Computed values

We ran r2SCAN on ordered Ge₂.₅Si₀.₅N₄ [F4̄3m] and found that its lowest optical phonon at the zone centre (negative if imaginary) is 151.1 cm⁻¹, its mean lattice thermal conductivity at 300 K is 46.99 W/(m K) and its mean lattice thermal conductivity at 300 K with a single isotope of each element is 49.66 W/(m K). We ran LDA on LiScTe₂ [R3̄m] and found that its volume is 24.0 Å³ per atom. When MnCu8 [I4/mmm] (on the lattice of MnPt8) is calculated with LDA, the density of states within about 0.2 eV of the Fermi level is 0.441 states/eV per atom, the spin polarisation near the Fermi level is -25.94 % and the largest spin moment on one atom is 4.122 μB. We ran PBEsol on Rb₂VF₄ [I4/mmm] and found that its shear modulus (Hill average) is 22.28 GPa, its Young's modulus (Hill average) is 57.77 GPa, its largest spin moment on one atom is 2.320 μB, its Poisson's ratio (Hill average) is 0.296, its longitudinal speed of sound in a polycrystal is 4.271 km/s and its transverse speed of sound in a polycrystal is 2.297 km/s. We ran MEAM (force field) on PtNi [R3̄m] (+1% equibiaxial strain in (112̄0), other strain components zero) (remark: without LO-TO splitting) and found that its highest zone-center phonon frequency is 216 cm⁻¹. We ran HSE06 on Mo5W3 [Cmmm] (remark: doubtful: it includes the strain energy of another functional's geometry) and found that its formation energy is 0.00 eV per atom. When Mg₃Ru [P6₃/mmc] is calculated with PBEsol+DMFT, the largest lasting moment of a d shell in the paramagnet is 0.140 μB, the largest instantaneous moment of a d shell is 1.273 μB and the mass enhancement of the quasiparticles is 1.186. When HfNb₂N₃ [P6̄m2] is calculated with LDA, the formation energy is -1.76 eV per atom. We ran r2SCAN on LaIrNi [P6̄m2] and found that its mean Fermi velocity is 1.793 10⁵ m/s, its Drude plasma energy (mean over directions) is 1.747 eV, its Drude plasma energy (in the basal plane) is 1.599 eV, its Drude plasma energy (along c) is 2.012 eV, its resistivity times mean free path, ρλ (mean over directions) is 50.58 10⁻¹⁶ Ω m² and its resistivity times mean free path, ρλ (in the basal plane) is 50.05 10⁻¹⁶ Ω m². When MoAs [P6̄m2] is calculated with SCAN+rVV10, the computed band gap is 0.00 eV. When Sc₃PdNi₂ [P4/mmm] is calculated with HSE06, the computed band gap is 0.00 eV. We ran SCAN on HfVS₂Te₂ [P6̄m2] (remark: doubtful: it includes the strain energy of another functional's geometry) and found that its formation energy is -0.96 eV per atom. We ran SevenNet-l3i5 (machine-learned potential) on VWRuC [P6̄m2] and found that its lowest optical phonon at the zone centre (negative if imaginary) is 37.05 cm⁻¹. We ran PBEsol on AgCuZnSiSe₄ [I4̄] and found that its formation energy is -0.34 eV per atom. We ran LDA on RbK₂LaBr₆ [R3] and found that its formation energy is -2.09 eV per atom. We ran HSE12 on Au₃Ag₂ [Immm] and found that its volume is 17.6 Å³ per atom.